Simulation summary

## CaF2 [Fm-3m], O on F's site next to interstitial F, charge 0, C3v symmetry
r2SCAN results
remark: the ground state's spin is unsure; the defect has a further local mode, which wasn't calculated
bond length O-F (at the defect): 1.478 Å
net spin moment: 0 μB